Ca2PdZn4Ge3 in #115 | r²SCAN | wavelength of the dip in R(λ): 720 nm | reflectivity at the dip: 40 %
Pr12Pt7In in #140 | r²SCAN (remark: 4f levels left out) | calculated band gap E_g: 0.00 eV
La3Sb2S in Immm | r2SCAN+rVV10 | ρλ product along the least favorable axis: 30.1 ×10⁻¹⁶ Ω m²
Mg8AuZn2 in #12 | r²SCAN | lightness (L*): 92 | a*: 0.00 | CIELAB b* (+ yellow, − blue): 0.00 | metric chroma C*_ab: 1
TbZnSn in #194 | r²SCAN | real part ε_1 of the complex permittivity for 633 nm light: 4.0 | imaginary relative permittivity (2nk) at 633 nm: 28
Sc5MgPt6 in Immm | r²SCAN | ε″ (interband, 3 eV): 4.1 | ε″ (interband, 5 eV): 16
C5H4ClNO2 in #14 | r2SCAN+rVV10 | absolute value of the nuclear quadrupole coupling constant of chlorine: 72.8 MHz | highest Cl NQR frequency: 36.4 MHz
Ag2NiNpO6 in #148 | r2SCAN+U | cell volume per atom: 12.1 A^3/atom
Tm6Cu16Al7 in #225 | r²SCAN | real part ε_1 of the complex permittivity for 633 nm light: -9.2 | imaginary relative permittivity (2nk) at 633 nm: 15
Cs2UI4F2 in C2/m | r2SCAN+U shifted to the HSE06 gap | absorption threshold for vertical transitions at α = 1 μm⁻¹: 4.53 eV | calculated absorption threshold measured from the band-gap energy: 1.15 eV | absorption threshold for vertical transitions at α = 10 μm⁻¹: 4.72 eV | absorption coefficient at 589 nm from direct transitions: 0.00 per μm | ideal PCE at 0.5 μm absorber thickness (direct transitions only): 0.1 %
C9H6O3W in #11 | r2SCAN+rVV10 | calculated minimum direct band gap with spin-orbit coupling: 2.86 eV
ScMg2ZrCu2Au2 in #115 | r²SCAN | modulus of rigidity: 38.0 GPa | elastic modulus (E): 102 GPa | Poisson's ratio: 0.34 | density: 8.44 g/cc | bulk modulus −V(∂P/∂V): 106 GPa | A_U: 0.99
Y4SnSe2S in #74 | HSE | calculated band gap E_g: 0.00 eV
YZn2Ge in #123 | r²SCAN | ε″ (interband, 0.5 eV): 22 | ε″ (interband, 0.75 eV): 20 | ε″ (interband, 1 eV): 19 | ε″ (interband, 1.25 eV): 34 | ε″ (interband, 1.5 eV): 40 | ε″ (interband, 2 eV): 29
Pd3Au2In2 in #166 | r²SCAN | mean Bader effective charge Q_B of Pd: -0.30 e | mean Bader effective charge Q_B of Au: -0.38 e | mean Bader effective charge Q_B of In: 0.82 e
Co4PdIn5 in #123 | r²SCAN | intraband plasma frequency: 2.91 eV | Fermi-surface rms average of v_F: 3.33 ×10⁵ m/s | ρ_0 × λ: 21.7 ×10⁻¹⁶ Ω m² | minimum plasma frequency: 2.29 eV | ω_p,max: 3.18 eV | ρλ along the most favorable axis: 18.3 ×10⁻¹⁶ Ω m²
Sc2MgIn2 in #127 | r²SCAN (remark: metallic, and in good metals electrons carry most of the heat) | Pugh's ratio B/G: 1.80 | longitudinal sound velocity v_L: 4.78 km/s | transverse speed of sound: 2.70 km/s | average elastic wave velocity v_m: 3.01 km/s | Debye temperature: 312 K | κ_L,min: 0.69 W/m-K
BaSbO2I in Cmcm | HSE | calculated smallest direct band-gap energy E_g,dir: 3.70 eV | bandgap calculated with spin–orbit coupling (SOC): 3.55 eV | calculated minimum direct band gap with spin-orbit coupling: 3.67 eV
ErSCl in #59 | r2SCAN+rVV10 | in-plane electron mass: 0.71 m_0 | electron DOS mass m_de: 0.90 m_0 | 300 K effective density of conduction-band states N_C: 2.1e+19 per cm³ | energy distance from the lowest conduction band to the next: 0.10 eV | hole effective mass: 0.65 m_0 | in-plane hole effective mass: 0.43 m_0
SrPd2Al5 in #71 | r²SCAN | ε″ (interband, 3 eV): 12 | ε″ (interband, 5 eV): 5.4
MnPtTeO6 in P-31c | HSE | calculated smallest direct band-gap energy E_g,dir: 3.52 eV | bandgap calculated with spin–orbit coupling (SOC): 3.46 eV
K2BaSb2O7 in #139 | HSE | calculated band gap E_g: 1.73 eV
K2GeSe2S in #2 | HSE | calculated smallest direct band-gap energy E_g,dir: 3.06 eV | bandgap calculated with spin–orbit coupling (SOC): 2.99 eV
AgBiSe2 (silver bismuth selenide) in #43 | r2SCAN+rVV10 | bulk modulus B_0: 47 GPa
BaMg2Tl2 in #139 | r²SCAN | wavelength of the dip in R(λ): 400 nm | reflectivity at the dip: 43 %
Ca5Ga5Sn in P-6m2 | r²SCAN | ε″ (interband, 3 eV): 12 | ε″ (interband, 5 eV): 6.4
SrCu6Ga6 in #71 | r²SCAN | lightness (L*): 86 | a*: -1 | CIELAB b* (+ yellow, − blue): 2 | metric chroma C*_ab: 2
Au10In3 in #176 | r²SCAN | bulk modulus B_0: 132 GPa
PdPt8B5 in #12 | r²SCAN | Fermi-level density of states: 0.18 per eV per atom
Ca4ZnTa3N8 in #166 | r²SCAN | zz component of the Zn electric-field-gradient tensor in its principal axis system: 1.21 ×10²¹ V/m² | zinc electric field gradient (EFG) asymmetry parameter: 0.00 | absolute value of the nuclear quadrupole coupling constant of zinc: 3.55 MHz | highest Zn NQR frequency: 1.07 MHz | zz component of the Ta electric-field-gradient tensor in its principal axis system: 14.3 ×10²¹ V/m² | tantalum electric field gradient (EFG) asymmetry parameter: 0.14
La4Co3RuSi4 in #115 | r²SCAN | Ru 4d orbital occupancy per atom: 7.4 | occupied Ru 4d band center relative to the Fermi level: -2.79 eV | Si 3p orbital occupancy per atom: 2.9 | occupied Si 3p band center relative to the Fermi level: -2.99 eV
BiAl2Se4 in P4/nnc | r2SCAN+rVV10 shifted to the HSE06 gap | zero-frequency electronic refractive index: 2.72 | high-frequency dielectric constant ε_∞: 7.42 | index of refraction at 589 nm: 3.00 | birefringence in the long-wavelength limit: 0.167 | refractive-index anisotropy at 589 nm: 0.232 | Abbe number (ν_d): 7.3